Simulation summary

barium diselenide [I4/mmm, #139]
functional: r2SCAN+D3(BJ)
conduction-band effective mass: 0.88 m_e

niobium vanadium carbide (Nb4V2C3) [P31m, #157]
functional: SCAN
mean density of states in a window of roughly ±0.2 eV centred on E_F: 0.410 states/eV per atom

Ca4ClF3At4 [I-42m, #121]
functional: HSE06+D3
computed energy band gap: 4.0 eV

ordered Mg0.5Hg0.5Te [P3m1, #156]
functional: GGA-PBEsol
elastic modulus C33: 62.99 GPa
elastic modulus C44: 10.24 GPa
polycrystalline Poisson's ratio ν (Hill average): 0.357
longitudinal sound velocity v_l (polycrystalline): 3.068 km s⁻¹
polycrystalline shear wave velocity: 1.447 km s⁻¹
Θ_D (elastic): 149.6 K

scandium nickel antimonide (ScNi4Sb) [F-43m, #216]
functional: r2SCAN meta-GGA
ρ: 8.316 g cm⁻³
average distance from each atom to its closest neighbor: 2.553 angstrom
lattice constant a: 6.845 angstrom
average of the 16 shortest interatomic distances from the Sc site: 2.869 angstrom

intermetallic Ta2PtPd [Cmmm, #65], +0.5% biaxial strain parallel to (001)
functional: BEEF-vdW
mean density of states in a window of roughly ±0.2 eV centred on E_F: 0.702 states/eV per atom
average Fermi velocity: 5.088 10⁵ m/s
energy relative to the unstrained structure: 1.039 meV atom⁻¹
average in-plane stress (tensile positive): 2.245 GPa

intermetallic Pd3Hg [I4/mmm, #139]
functional: HSE12s
mean density of states in a window of roughly ±0.2 eV centred on E_F: 0.328 states/eV per atom
average Fermi velocity: 4.819 10⁵ m/s

Hf3C2P [P-3m1, #164]
functional: r2SCAN meta-GGA
enthalpy of formation: -1.2 eV/atom